DFT results

- zinc tin oxide ZnSnO3 (space group Amm2): HSE volume per atom 16.7 Å^3/atom
- LiCu2AsS4 (space group I-42m): GGA-PBEsol (remark: without LO-TO splitting) highest-frequency Γ mode without LO–TO splitting 374 1/cm